Simulation summary

SrNb$_{6}$O$_{16}$ (space group Amm2), (031) surface plane by DFT-r2SCAN => surface energy 0.95 J/m2
PrMnCoGe$_{2}$ (space group I$\bar{4}$m2) by DFT-r2SCAN (remark: 4f moments left out) => net moment 0.00 μB/atom